First-principles data

| Crystal | Symmetry | Case | Theory | Remark | Result |
|---|---|---|---|---|---|
| NbReSi | P31m | Ge substituting for Si (6-fold site), 1 in 9 | AM05 | - | near-Fermi-level density of states (DOS, window half-width ≈ 0.4 eV) 0.515 states/eV per atom |
| AlLaGe | No. 109 | neutral Al_Ge, 30-atom supercell | DFT (r2SCAN) | - | near-Fermi-level density of states (DOS, window half-width ≈ 0.4 eV) 0.261 states/eV per atom |
| Zr2Hf2C3N | No. 160 | - | DFT-PBEsol | - | near-Fermi-level density of states (DOS, window half-width ≈ 0.4 eV) 0.163 states/eV per atom |
| AlNbHfC | No. 164 | Zr_Hf, 1 of 8 replaced | DFT (r2SCAN) | - | near-Fermi-level density of states (DOS, window half-width ≈ 0.4 eV) 0.329 states/eV per atom |
| ReMo3Te8 | No. 25 | Sb_Te (site 4 of 4), doped with 12.5% antimony | DFT (r2SCAN) | - | near-Fermi-level density of states (DOS, window half-width ≈ 0.4 eV) 0.460 states/eV per atom |
| IrRh3 | No. 25 | - | RPBE | - | near-Fermi-level density of states (DOS, window half-width ≈ 0.4 eV) 1.601 states/eV per atom |
| NaLaNi4Si2 | P-6m2 | neutral Na interstitial, 32-atom cell | DFT (r2SCAN) | - | near-Fermi-level density of states (DOS, window half-width ≈ 0.4 eV) 0.591 states/eV per atom |
| Ti3VSi2Ge2 | Pmmm | under -1.6% of biaxial strain in the (001) plane (on the ordered crystal's own axes) | DFT (LDA) | - | near-Fermi-level density of states (DOS, window half-width ≈ 0.4 eV) 0.705 states/eV per atom |
| pyrite-type PtSb2 | Pa-3 | neutral Pt vacancy, 24-atom cell | DFT-PBEsol | - | near-Fermi-level density of states (DOS, window half-width ≈ 0.4 eV) 0.364 states/eV per atom |
| Pd3Pt5 | No. 10 | - | DFT (LDA) | doubtful | near-Fermi-level density of states (DOS, window half-width ≈ 0.4 eV) 1.488 states/eV per atom |
| CoAgAl2 | P4/mmm | Ge substituting for Al, under -2.4% of biaxial strain in the (001) plane (on the ordered crystal's own axes), 12.5% Ge | DFT-PBEsol | - | near-Fermi-level density of states (DOS, window half-width ≈ 0.4 eV) 0.425 states/eV per atom; spin polarization near E_F 3.27 %; net μ_spin per cell 1.874 μ_B; largest single-site spin moment (m_max) 0.468 μ_B |
| Al4Ni3Co | No. 229 | - | DFT (r2SCAN) | - | near-Fermi-level density of states (DOS, window half-width ≈ 0.4 eV) 0.359 states/eV per atom; spin polarization near E_F -8.64 %; largest single-site spin moment (m_max) 1.210 μ_B |
| CrMoW2N4 | No. 164 | - | DFT-PBEsol | doubtful | near-Fermi-level density of states (DOS, window half-width ≈ 0.4 eV) 0.504 states/eV per atom |
| zinc-blende Sn0.5Ge0.5 | - | - | optB88-vdW | - | near-Fermi-level density of states (DOS, window half-width ≈ 0.4 eV) 0.061 states/eV per atom |
| rock-salt ZrN | Fm-3m | - | DFT-PBE | - | near-Fermi-level density of states (DOS, window half-width ≈ 0.4 eV) 0.316 states/eV per atom |
| Al9NbTi2 | No. 12 | - | DFT-PBE | doubtful: it relaxed to a cell whose proportions differ from the given one's by over 8% | near-Fermi-level density of states (DOS, window half-width ≈ 0.4 eV) 0.368 states/eV per atom |